Computed values

AlN(10-10), with one OH on each top Al and one H on each top N, band of the bend of NH bonded to three Al (10 modes per cell), 0.9 nm² cell by PBEsol (remark: not checked against measurements; rough, from few k-points) -> infrared band strength per cell, summed over the two in-plane axes 2700 km/mol
clean Si(001)-2×1, band of the antisymmetric Si-H stretch of SiH2 bonded to two Ge (one mode per cell) at the reacting site after the step SiH2(g) → SiH2* (at the two atoms of one dimer (bare Ge and bare Ge)), 2.4 nm² cell by PBEsol (remark: not checked against measurements; the product may have lower forms) -> integrated IR absorption intensity per cell, polarised along the surface normal 0.0 km/mol
OH-terminated α-cristobalite SiO2(101) with 4.9 single Si-OH groups per nm², band of the antisymmetric deformation of CH3 bonded to C (mixed with the scissor of CH2 bonded to two C; 2 modes per cell) at the reacting site after the step O-H* + Si(nPr)Cl3 → O-Si(nPr)Cl2* + HCl, 1.6 nm² cell by rev-vdW-DF2 (remark: not checked against measurements; the product may have lower forms) -> integrated IR absorption intensity per cell, polarised along the surface normal 6.0 km/mol
hydroxylated α-Al2O3(1-102) with terminal and bridging OH densities of 4.1 and 4.1 nm⁻², band of the Al-O stretch of OH bonded to Al (mixed with the motion of the slab's own bonds; 5 modes per cell), 1.2 nm² cell by rev-vdW-DF2 (remark: not checked against measurements) -> integrated IR absorption intensity per cell, polarised along the surface normal 160 km/mol
H/4H-SiC(000-1) with bilayer steps, band of the umbrella of SiH3 bonded to Si (one mode per cell) at the reacting site after the step SiH2(g) + H* → SiH3* (at a surface Si atom at a step's edge; with very narrow terraces), 2.6 nm² cell by PBEsol (remark: not checked against measurements; the product may have lower forms) -> integrated IR absorption intensity per cell, polarised along the surface normal 41 km/mol
Ge(110) covered with hydrogen except at the reacting site, band of the antisymmetric deformation of GeH3 bonded to Ge (2 modes per cell) at the reacting site before the step GeH3* → GeH* + H2(g) (at two bonded surface atoms (Ge-GeH3 and Ge-H)), 1.4 nm² cell by PBEsol (remark: not checked against measurements) -> integrated IR absorption intensity per cell, polarised along the surface normal 2.2 km/mol
bare β-Si3N4(0001), band of the antisymmetric deformation of CH3 bonded to N (the lower in wavenumber of 2 such; one mode per cell) at the reacting site after the step Hf(NEtMe)4 → Hf(NEtMe)3* + NEtMe*, 1.5 nm² cell by PBEsol (remark: not checked against measurements; the product may have lower forms; rough, from few k-points) -> infrared band strength per cell, summed over the two in-plane axes 9.1 km/mol
hydroxylated m-HfO2(-111) (2.3 terminal OH and 2.3 μ-OH per nm²), band of the torsion of CH3 bonded to N (mixed with the skeletal bend at Si bonded to two C, N and O; the higher in wavenumber of 2 such; one mode per cell) at the reacting site after the step O-H* + SiMe2(NMe2)2 → O-SiMe2(NMe2)* + HNMe2, 1.3 nm² cell by r²SCAN+rVV10 (remark: not checked against measurements; the product may have lower forms) -> integrated IR absorption intensity per cell, polarised along the surface normal 0.1 km/mol
(0001) surface of GaN with three quarters of the outermost gallium atoms bonded to NH2 and the remainder to NH3, band of the scissor of NH2 bonded to Ga (mixed with the antisymmetric deformation of NH3 bonded to Ga; the highest in wavenumber of 4 such; one mode per cell), 1.0 nm² cell by rev-vdW-DF2 (remark: not checked against measurements; the slab has an unscreened polarization field) -> integrated IR absorption intensity per cell, polarised along the surface normal 12 km/mol
bare Ru(0001) surface, band of the C-H stretch of CH2 bonded to C and three Ru (the higher in wavenumber of 2 such; one mode per cell) at the reacting site before the step Et* + H* → C2H6 (earlier: C2H6 dissociates at a bond to H), 1.0 nm² cell by rev-vdW-DF2 (remark: not checked against measurements) -> integrated IR absorption intensity per cell, polarised along the surface normal 2.3 km/mol